Q: What does RPBE give for arsenic substituted on an Si site at the coincidence interface of tetragonal MoSi2(110) with O-terminated low (α) quartz SiO2(0001) (one impurity atom per 1.59 nm², near-coincidence match of 9:7 surface cells, in-plane rotation 19°, misfit accommodated by straining SiO2 4.4% and 4%) (remark: not checked against measurements; an idealized interface, with no sites tried inside the SiO2; the partner has distorted)?
A: The min E_seg vs. substitutional solute in bulk MoSi2 (E_seg < 0: segregation favored) is -1.00 eV.

Task: estimate the r2SCAN result for Ru substituting for Mo at the tetragonal MoSi2(110)/Ti-terminated TiN(111) coincidence interface (one impurity atom per 0.71 nm², near-coincidence match of 4:9 surface cells, in-plane rotation 0.1°, misfit accommodated by straining TiN 0.9% and 0.6%) (remark: not checked against measurements; an idealized interface, with no sites tried inside the TiN).
Answer: min E_seg vs. substitutional solute in bulk MoSi2 (E_seg < 0: segregation favored) -0.84 eV

Task: estimate the r2SCAN result for Ti_Si at the coincidence interface of tetragonal MoSi2(110) with 3C-SiC(111) terminated by Si (substitutional on Si (0.8 Å from the interface plane, one solute per 0.71 nm²), 4:9 commensurate cells, misorientation 0.1°, SiC strains -2% and -2.3%) (remark: not checked against measurements; an idealized interface, with no sites tried inside the SiC).
Answer: E_seg relative to a substitutional site in bulk MoSi2 (negative if bound) -1.43 eV

Q: What does PBEsol give for Al substituting for Mo at the coincidence interface of tetragonal MoSi2(110) with N-terminated WC-type TaN(0001) (one impurity atom per 0.71 nm², near-coincidence match of 4:9 surface cells, in-plane rotation 0.1°, misfit accommodated by straining TaN 2.8% and 2.5%) (remark: not checked against measurements; an idealized interface, with no sites tried inside the TaN; a lower, rearranged form isn't counted)?
A: The min E_seg vs. substitutional solute in bulk MoSi2 (E_seg < 0: segregation favored) is -3.79 eV.

Task: estimate the r2SCAN result for boron substituting for silicon at the (211) twin boundary in C11b MoSi2 (solute on the roomiest Si site, 0.85 nm² of boundary per solute atom) (remark: not checked against measurements).
Answer: E_seg relative to a substitutional site in bulk MoSi2 (negative if bound) -0.16 eV

Task: estimate the RPBE result for tetragonal MoSi2(110) ∥ Ti(0001) coincidence interface with P on an Si site (1 solute per 0.71 nm², 4:9 surface unit cell match, twist angle 0.1°, Ti strain 2.8% and 2.5%) (remark: not checked against measurements; an idealized interface, with no sites tried inside the Ti; a lower structure may exist; a lower, rearranged form isn't counted).
Answer: min E_seg vs. substitutional solute in bulk MoSi2 (E_seg < 0: segregation favored) -0.77 eV

Q: What does RPBE give for tetragonal MoSi2(110) ∥ Ru(0001) coincidence interface with Cl on an Si site (1 solute per 1.24 nm², 7:19 surface unit cell match, twist angle 4.2°, Ru strain 1.6% and 1.3%) (remark: not checked against measurements; an idealized interface, with no sites tried inside the Ru)?
A: The min E_seg vs. substitutional solute in bulk MoSi2 (E_seg < 0: segregation favored) is -1.39 eV.

Task: estimate the r2SCAN result for P on the Si site at the tetragonal MoSi2(110)‖β-Si3N4(0001) coincidence interface (one impurity atom per 0.53 nm², near-coincidence match of 3:1 surface cells, in-plane rotation 29.9°, misfit accommodated by straining Si3N4 3.1% and 2.8%) (remark: not checked against measurements; an idealized interface, with no sites tried inside the Si3N4).
Answer: min E_seg vs. substitutional solute in bulk MoSi2 (E_seg < 0: segregation favored) -0.77 eV